- clean W(110) vs. amorphous SiO2 with 4.1 OH/nm², initial uptake of HfCl4 after the inhibitor p-toluidine (100 Pa; a full layer wherever it stays), 10 Pa precursor partial pressure: transition-state theory on r2SCAN+rVV10 (no better than guessing on published processes) (remark: this method missed its lab check on sticking probabilities; first steps on ideal surfaces, not a film's selectivity; one patch of a glass that a learned potential made; the limits are for a further step that takes 1 s or no time; the slab has a lower form; this approach missed its lab check on selectivity) lower limit of log_10[R_uptake(W(110))/R_uptake(SiO2)] at 150 °C -9.4, lower limit of log_10[R_uptake(W(110))/R_uptake(SiO2)] at 250 °C -10.3, lower limit of log_10[R_uptake(W(110))/R_uptake(SiO2)] at 350 °C -9.4, upper bound on log10 of the uptake-rate ratio, W(110) to SiO2, at 150 °C 0.0, upper bound on log10 of the uptake-rate ratio, W(110) to SiO2, at 250 °C -3.9, upper bound on log10 of the uptake-rate ratio, W(110) to SiO2, at 350 °C -4.0